N on C's site near the interface of nitrided SiO2 on the polar faces of 4H-SiC, 3.8 Å into the 4H-SiC from interface 1, the Si face, (0001), of 4H-SiC against nitrided SiO2 by HSE06 (remark: one site in one model; one charge is only metastable; this method missed its lab check) -> transition level above valence band of 4H-SiC (+1/0) 3.39 eV, transition level above valence band of 4H-SiC (+1/-1) 3.25 eV